First-principles data

crystal  functional  remark  E_th (thermochemical, 0 K) [eV]
the gas-phase dissociative ionization e⁻ + GeMe(OH) → Ge(OH)⁺ + CH3 + 2 e⁻  CCSD(T)//ωB97X-D3(BJ)  not checked against measurements  9.66